Calculated properties

r²SCAN+rVV10 predicts that the reaction O-H* + BCl3 → O-BCl2* + HCl (first ligand exchange) on hydroxylated wurtzite ZnO(10-10), with 3.0 terminal OH, 3.0 bridging OH and 3.0 H2O per nm² (1.34 nm² cell) (remark: other bonds change too) has a change in zero-point energy on adsorption, before reaction of 0.02 eV and a ΔE_ZPE of the overall reaction, from separated reactants to separated products of -0.11 eV.